DFT results

| formula | space group | system | theory | result |
|---|---|---|---|---|
| CoCuIn | Cmcm | point defect Pt_Co, substitution level 1/8 | DFT (r2SCAN) | density of states within about 0.4 eV of the Fermi energy 0.498 states/eV per atom; electron spin polarization in an energy window around EF -5.58 %; cell spin magnetic moment 1.223 μB; largest local magnetic moment (spin contribution) 1.813 μB |
| YFeF6 | C2/m | two-dimensional (2D) nanosheet, 1L nanosheet | DFT (r2SCAN) | E_vac − E_CBM 5.98 eV |